DFT results

When a (001) slab of alpha-cristobalite germanium(IV) oxide in P41212 (t_film = 7.2 Å) is calculated with PBE, the calculated energy gap is 2.25 eV. When bulk GeO2 (rutile, P42/mnm) is measured, the band gap is 4.68 eV.
We ran MACE-MPA-0 (machine-learned potential) on HfSnSe2S2 in P1 and found that its volume is 22.5 Å^3/atom.
When a (11-20) slab of RhCo in P-6m2 (t_film = 9.2 Å) is calculated with LDA, the magnetic moment is 1.17 μB/atom.
We ran HSE06@PBE on ferroelectric lithium metaniobate and found that its calculated energy gap is 5.46 eV. In experiments on LiNbO3 (R3c), the band gap is 4.0 eV (approximate value).
When Cd substituting for Al (Cd_Al) (site 1 of 2) in ordered Sc0.2In0.4Al0.4N in R3m (dopant: Cd, 16.7%) is calculated with PBE (remark: doubtful: the moment doesn't fit the electron count, so bands are partly filled on this k-mesh), the net magnetic moment of the simulation cell (spin only) is 0.598 μ_B and the maximum atom-resolved spin moment is 0.097 μ_B.
We ran PBE+D3(BJ) on Pb substituting for Ag in CsAgO in I4/mmm (25% Pb) and found that its calculated width of the largest electronic gap close to EF is 1.119 eV and its calculated energy gap between occupied and unoccupied states is 0.323 eV.
We ran WC on the (110) surface of stishovite (SiO2) in P42/mnm (14.8 Å film) and found that its EA is 4.04 eV. Measurements on SiO2 (amorphous) find an electron affinity of 0.9 eV (300 K, approximate).
When O substituting for N (O_N) in willemite-II trisilicon tetranitride (dopant: O, 12.5%) is calculated with MS2, the calculated width of the largest electronic gap close to EF is 3.496 eV and the calculated energy gap between occupied and unoccupied states is 0.000 eV. As measured, undoped Si3N4 (amorphous) has a band gap of 5.0 eV (stoichiometric).
When a (110) slab of CsCl-type RuTi (t_film = 4.4 Å) is calculated with r2SCAN, the mean density of states in a window of roughly ±0.2 eV centred on EF is 0.742 states/eV per atom.
We ran EAM (force field) on Ta6Mo in C2/m and found that its volume is 17.6 Å^3/atom.
We ran HSE06@PBE on N substituting for O (N_O) in α-gallium sesquioxide in R-3c (dopant: N, 4.17%) and found that its calculated energy gap between occupied and unoccupied states is 2.357 eV, its net magnetic moment of the simulation cell (spin only) is 1 μ_B and its maximum atom-resolved spin moment is 0.269 μ_B.
We ran r2SCAN on a (110) slab of cubic trisodium bismuthide (t_film = 16.1 Å) and found that its EA is 3.20 eV.
When PdTaNbSe6 in Cm is calculated with rVV10, the mean density of states in a window of roughly ±0.4 eV centred on EF is 0.223 states/eV per atom.
We ran PBE on a (11-20) slab of TaPbS2 in P63/mmc (t_film = 8.2 Å) (remark: doubtful) and found that its mean density of states in a window of roughly ±0.2 eV centred on EF is 0.466 states/eV per atom.
When Zn substituting for Cu (Zn_Cu) in AgCuAl6 in Pmmm (sublattice concentration 1/4) is calculated with PBE (remark: doubtful), the mean density of states in a window of roughly ±0.4 eV centred on EF is 0.302 states/eV per atom.
When ordered Si0.375Ge0.625 in P-43m is calculated with PBEsol, the crystallographic density Dx is 4.293 g/cm^3, the ⟨dNN⟩ is 2.408 Å, the lattice constant a is 5.572 Å, the average distance between Si and its 4 nearest neighbours is 2.404 Å and the average distance between Ge and its 4 nearest neighbours is 2.419 Å.
We ran PBE on a neutral Ca-on-Pt antisite (Ca_Pt) in post-perovskite CaPtO3 (supercell size: 30 atoms) and found that its mean outward NN displacement Δr around the defect is 0.177 Å and its maximum host-atom displacement Δr_max is 0.202 Å.
When a (11-20) slab of In2CS in R3m (t_film = 5.8 Å) is calculated with PET-OMat-S (machine-learned potential), the surface energy γ is 0.76 J m-2.
We ran PET-MAD-S 1.6 (machine-learned potential) on the (010) surface of In2GaPAs2 in Cm (4.2 Å film) and found that its surface energy γ is 0.53 J m-2.
When Pb substituting for Sn (Pb_Sn) (site 6 of 6) in AuCu2Sn3 in Cm (dopant: Pb, 5.56%) is calculated with PBE, the lattice constant a is 12.87 Å, the cell parameter along the b axis is 4.302 Å, the unit cell dimension c is 9.103 Å, the average nearest-neighbor distance at the 6-coordinate dopant site is 2.866 Å and the change in average atomic volume is 0.485 %.
When ZrGe2Si3O12 in P1 is calculated with r2SCAN, the volume is 14.0 Å^3/atom.
We ran PBE+D3(BJ) on the (11-20) surface of CdHgTe2 in R3m (9.2 Å film) and found that its calculated min. direct gap is 1.204 eV.
When the neutral H interstitial (H_i) in ordered In0.5GaAl0.5O3 in R3 (supercell size: 40 atoms) is calculated with PBE, the maximum host-atom displacement Δr_max is 0.253 Å.
When ordered Si0.75Ge0.25O2 in P3m1 is calculated with SevenNet-0 (machine-learned potential), the volume is 18.2 Å^3/atom.
When a (110) slab of double perovskite barium yttrium niobate (t_film = 8.9 Å) is calculated with PW91, the ionization potential is 5.05 eV.
We ran r2SCAN on a (11-20) slab of ordered In0.6Ga0.2Al0.2P in R3m (t_film = 8.1 Å) and found that its calculated energy gap is 1.69 eV.
We ran PBEsol on B substituting for Si (B_Si) in ordered Ge0.875Si0.125 in Amm2 (sublattice concentration 1/4) (remark: doubtful) and found that its substitutional energy is 0.82 eV.
When ordered Hf1.5Ti0.5MoN3 in P-62m is calculated with LDA, the volume is 10.2 Å^3/atom.
When a (11-20) slab of CoCu in P-6m2 (t_film = 6.1 Å) is calculated with PBE, the magnetic moment is 0.84 μB/atom.
When CuAu-ordered In0.5Ga0.5Sb is calculated with HSE06 (remark: doubtful: it includes the strain energy of another functional's geometry), the energy relative to the composition-weighted average of InSb and GaSb in their F-43m forms is 17.32 meV per atom.
When FeMoSi2 in P21 is calculated with PBE, the magnetic moment is 0.17 μB/atom.
When a (110) slab of chalcopyrite CuBS2 (t_film = 5.3 Å) is calculated with PBE+U (remark: doubtful: it includes the strain energy of another functional's geometry), the surface energy γ is 0.26 J m-2.